First-principles data

AlCl₃ adsorption complex on OH-covered amorphous InGaZnO₄, with 6.9 OH groups/nm², molecular adsorption, coverage 0.86 nm⁻²; rev-vdW-DF2//r2SCAN+rVV10 (remark: not checked against measurements; one small patch, and a learned potential made the glass; counts from the monomer, though the vapour can be largely dimers; the surface is metastable, as it has a lower form; a bond of the surface opens); ΔE_ads (negative means binding) -2.52 eV
SiMe3Cl adsorbed on fluorinated monoclinic HfO2(001), with 7.6 bridging F per nm², coverage 0.95 per nm², intact; r2SCAN+rVV10 (remark: one of several forms of this termination; the surface is metastable, as it has a lower form; at best metastable, as a reacted form is lower in r2SCAN+rVV10); E_def,surf 0.15 eV; adsorbate strain energy (distortion/interaction analysis) 0.05 eV; interaction energy between the distorted adsorbate and distorted surface -1.03 eV; nonlocal dispersion component of E_ads -0.39 eV